{"compound": "Ru(0001) (clean surface)", "system": "reaction HfCl4 → HfCl3* + Cl* at a full inhibitor layer of 1-hexyne (bound by BuCCH → C6H9* + ½ H2; 6.3 per nm²), less one molecule per cell,, 1.57 nm² surface unit cell", "method": "rev-vdW-DF2//r2SCAN+rVV10", "remark": "not checked against measurements", "energy change of reaction from isolated reactants to adsorbed products [eV]": 1.06}
{"compound": "alpha-quartz silica", "space_group": "P3₂21, trigonal", "system": "Cᵢ, charge -1, spin 1/2, about C1 symmetry, nucleus: Si with 3 O at 1.62 to 1.63 Å and 1 C at 1.81 Å, 1.81 Å from the atom with the most spin, mean of 2 alike", "method": "HSE06", "integrated spin magnetization in the atom's Voronoi volume [electrons]": 0.035, "PAW-sphere s spin population of the atom [electrons]": -0.005, "p-orbital spin population in the atom's PAW sphere [electrons]": 0.002, "integrated d spin density inside the atomic PAW sphere [electrons]": 0.012}
{"compound": "amorphous InGaZnO_x (In/Ga/Zn molar ratio 1/3/6)", "system": "O atom (bonded to 1 Ga and 3 Zn at 1.87 to 2.21 Å), pristine, quenched model 3", "method": "LAK on r2SCAN geometries", "remark": "such values missed their lab check; a learned potential made the glass; the sign means little, as η is near 1", "C_Q(¹⁷O) [MHz]": -3.05}
{"compound": "a-Al₂O₃ with an OH site density of 7.2 sites/nm²", "system": "reaction O-[C3H9Si]* + MoO2Cl2 → O-MoO2Cl* + [C3H9Si]Cl at a full inhibitor layer of hexamethyldisilazane (bound by SiMe3(NHSiMe3) + H* → SiC3H9* + SiC3H11N; 2.7 per nm²), less one molecule per cell,, 10 Pa gas pressure, 1.11 nm² cell", "method": "transition-state theory on rev-vdW-DF2//r2SCAN+rVV10", "remark": "not checked against measurements; one patch of a glass that a learned potential made; the slab has a lower form; with estimated vibrations", "log10(r_net / s⁻¹) per site at 250 °C, competing reactions neglected": -5.3, "log10(r_net / s⁻¹) per site at 400 °C, competing reactions neglected": -4.5, "log10(r_net / s⁻¹) per site at 550 °C, competing reactions neglected": -4.0}
{"compound": "underdense amorphous InGaZnO₄ of density 5.53 g/cm³", "system": "Ga atom (neighbours O at 1.83, 1.87, 1.88 and 2.34 Å; H at 1.69 Å; nearest metal Ga at 2.93 Å; 1.69 Å from the defect) at an O vacancy holding one H (charge +1; as H on metal; the missing O was bonded to 1 In, 1 Ga and 2 Zn; nearest metals Ga at 1.9 Å, Zn at 2.0 Å, In at 2.3 Å, Zn at 2.6 Å and Ga at 3.5 Å)", "method": "r2SCAN ΔSCF", "remark": "not checked against measurements; a learned potential made the glass; without the cell's charged background, about 0.2 eV higher per unit of positive charge", "ΔBE(Ga 2p) relative to the Ga mean in the defect-free film [eV]": 0.38}
{"compound": "C₂H₂* → 2 CH* on Si-terminated NbSi₂(101̄2)", "method": "rev-vdW-DF2", "remark": "not checked against measurements", "ΔrE for separately adsorbed species [eV]": -0.37}
{"compound": "monoclinic HfO2", "space_group": "P21/c", "system": "Mn on Hf's site, net spin 4 μB at charge -1 and 5 μB at charge -2", "method": "HISS", "remark": "the host also self-traps holes; such values missed their lab check", "emission bandwidth at 0 K for hole capture by a center of charge -2 [eV]": 0.53}
{"compound": "a-Si₃N₄ with 4.3 NH₂/nm² and 4.3 NH/nm²", "system": "reaction N-H* + Mo(NMe2)4 → N-Mo(NMe2)3* + HNMe2 (Mo(NMe2)4 = tetrakis(dimethylamido)molybdenum), 1.16 nm² surface unit cell", "method": "rev-vdW-DF2//r2SCAN+rVV10", "remark": "r2SCAN+rVV10 missed its lab check on barriers; its edge-sharing tetrahedra may be unusually reactive; one patch of a glass that a learned potential made; the slab has a lower form", "ETS − E(separated reactants) [eV]": 0.03}
{"compound": "clean rutile TiO₂(110) surface after O → 2 F exchange at 3.5 O sites per nm²", "system": "surface unit cell of 1.15 nm²", "method": "r2SCAN+rVV10", "remark": "sensitive to the slab's thickness", "broken backbonds per supercell": 0.0}
{"compound": "Cu₂O(100) with 5.6 bridging OH/nm² (model of native copper oxide)", "system": "inhibitor layer of bis(dimethylamino)dimethylsilane (bound by SiMe2(NMe2)2 + H* → SiC4H12N* + C2H7N), 1.43 nm² surface unit cell", "method": "r2SCAN+rVV10", "remark": "this method missed its lab check on layers' densities and losses", "reaction energy per additional molecule on increasing the coverage from 0 to 0.7 nm⁻² [eV]": -1.23, "reaction energy per additional molecule on increasing the coverage from 0.7 to 1.4 nm⁻² [eV]": -1.34, "reaction energy per additional molecule on increasing the coverage from 1.4 to 2.1 nm⁻² [eV]": -0.71}
{"compound": "gaseous MoO2FCl", "system": "name: chlorofluorodioxomolybdenum", "method": "ωB97X-D3(BJ)", "O–Mo–O interatomic angle [°]": 107}
{"compound": "gaseous Al(C8H20N3)Cl2 (C8H20N3 has SMILES CN(C)CC[N-]CCN(C)C)", "system": "from the crystal with space group P21/c, 4 formula units per primitive cell, hypothetical packing copied from the Ga analogue, an ordered model of a disordered crystal", "method": "rev-vdW-DF2", "μ [D]": 3.56, "average Al-Cl bond distance [Å]": 2.184, "average Al-N bond distance [Å]": 2.056}
{"compound": "the gas-phase dissociative ionization e⁻ + Mo(NtBu)2(NMe2) → Mo(NtBu)(NMe2)⁺ + NtBu + 2 e⁻", "method": "PBE0-D3(BJ)//ωB97X-D3(BJ)", "remark": "not checked against measurements; a ground state's spin is unsure", "thermochemical threshold Eth(0 K) [eV]": 10.84}
{"compound": "rhombohedral LuAu₃Al₇", "space_group": "R3̄c, rhombohedral", "system": "at the r2SCAN equilibrium geometry", "method": "PBEsol", "ballistic-limit conductance per cross-sectional area, current crossing the (0001) plane [×10¹⁵ S/m²]": 0.193, "ballistic-limit conductance per cross-sectional area, current crossing the (101̄0) plane [×10¹⁵ S/m²]": 0.321, "ballistic-limit conductance per cross-sectional area, current crossing the (112̄0) plane [×10¹⁵ S/m²]": 0.314, "ballistic-limit conductance per cross-sectional area, current crossing the (101̄1) plane [×10¹⁵ S/m²]": 0.305}
{"compound": "monoclinic zirconia", "system": "Nb_Zr, energetically preferred configuration in each charge state", "method": "HSE06", "remark": "the supercell may bias an open shell's anisotropy; not checked against measurements", "(0/-1) charge transition level above the VBM at -1.5% hydrostatic volume change [eV]": 4.548, "(0/-1) charge transition level above the VBM at +1.5% hydrostatic volume change [eV]": 4.435, "Fermi level above EV at which the stable charge state changes between 0 and -1, with -2% biaxial strain in the (001) plane [eV]": 4.711, "Fermi level above EV at which the stable charge state changes between 0 and -1, with +2% biaxial strain in the (001) plane [eV]": 4.310, "(0/-1) charge transition level above the VBM at -1% strain under uniaxial stress along [100] [eV]": 4.543, "(0/-1) charge transition level above the VBM at +1% strain under uniaxial stress along [100] [eV]": 4.425}
{"compound": "formation of Cl* and H* from HCl* on the Si-terminated (021) plane of C49-type TiSi₂ (axis convention a < c < b)", "method": "optB88-vdW//rev-vdW-DF2", "remark": "not checked against measurements", "ΔrE for separately adsorbed species [eV]": -1.63}
{"compound": "CO loss from cyclo[C(CO)CHCHCHCH]* on Rh(211) to give cyclo[CCHCHCHCH]* and CO*", "method": "r2SCAN+rVV10//rev-vdW-DF2", "remark": "the same calculation in rev-vdW-DF2 missed its lab check; the slab's lower magnetic state isn't used", "forward barrier Ea,fwd, referenced to the adsorbed reactant [eV]": 0.71, "ETS − E(gas-phase reactant) [eV]": -3.58}
{"compound": "O-vacancy defect with 2 added F near the interface of amorphous SiO₂ on amorphous InGaZnO₄, model 2", "system": "distance from interface 1 into the amorphous InGaZnO₄: 6.6 Å", "method": "HSE06", "remark": "one site in one model; not checked against measurements", "F binding energy, positive when bound, referenced to 2 separate F_i 7.0 Å into a-InGaZnO₄, EF at the CBM of a-InGaZnO₄ [eV]": 3.14}
{"compound": "reaction TiCl₃(NCO)(g) + e⁻ → TiCl₂(NCO)(g) + Cl⁻(g)", "method": "B2GP-PLYP-D3(BJ)//ωB97X-D3(BJ)", "remark": "not checked against measurements", "thermochemical threshold Eth(0 K) [eV]": 0.55}
{"compound": "Mo(110) slab with a p(2×1) array of O adatoms in threefold-coordinated hollows (½ monolayer)", "system": "C atom (bonded to O and Co, and to 3 Mo of the surface; one of 2 alike) of intact adsorbed CoCp(CO)2, surface concentration Γ = 0.89 nm⁻²", "method": "r2SCAN ΔSCF on r2SCAN+rVV10 geometries", "remark": "not checked against measurements", "C 1s BE shift with respect to C bonded to O and Co in CoCp(CO)2 vapor, with the adsorbate-free surface's WF added [eV]": -2.91, "initial-state part of the C 1s shift (relative to C bonded to O and Co in gaseous CoCp(CO)2, after adding the adsorbate-free surface's work function) [eV]": 0.73, "final-state (screening) part of the C 1s shift (relative to C bonded to O and Co in gaseous CoCp(CO)2, after adding the adsorbate-free surface's work function) [eV]": -3.64}
{"compound": "Ge DB backed by three Ge atoms near the Ge(001)/GeO₂ interface", "system": "1.5 Å into the Ge from interface 2, total charge +1, reaction: Ge-H + H in a bond of the channel → bare Ge + H2", "method": "HSE06", "remark": "one path at one site in one model; an end point may not be fully relaxed; more than one step, with one saddle converged; not checked against measurements", "ΔETS relative to a lone neutral dangling bond, H₂ gas and a hole at Ev of Ge [eV]": 1.04}
{"compound": "N-site-doped GaN (P63mc, [O]/([O]+[N]) = 6.25%, N_O = 2.7×10²¹ cm⁻³)", "system": "neutral dopants in a periodic supercell, undoped r2SCAN lattice parameters, without SOC", "method": "r²SCAN", "remark": "the same calculation in HSE06 missed its lab check", "shift of the absorption onset to higher energy on filling the rigid bands of the undoped host with as many electrons [eV]": 2.209, "Drude effective mass of the dopant-free host with as many conduction electrons, modelled with rigid bands [mₑ]": 0.638, "unscreened free-carrier plasma energy from rigid filling of the undoped host's conduction bands to the same electron concentration [eV]": 2.44}
{"compound": "gaseous InBr3", "method": "PBE0-D3(BJ)", "μ [D]": 0.01, "highest occupied molecular orbital (HOMO) energy [eV]": -8.71, "theoretical HOMO-LUMO energy gap [eV]": 5.73, "E_ZPVE [kJ/mol]": 5.9, "standard-state entropy at 298 K [J/(mol K)]": 365, "ω of the strongest IR band (harmonic) [1/cm]": 285}
{"compound": "hexagonal MoSi₂(101̄1) surface reaction MoCl₄(ad) + H(ad) → MoCl₃(ad) + HCl(ad) (Si termination)", "method": "RPBE//rev-vdW-DF2", "remark": "the surface itself rearranges; the saddle is only one stage's, and another may be higher; DFT didn't follow the whole path", "transition-state energy relative to the separately adsorbed reactants [eV]": 1.13}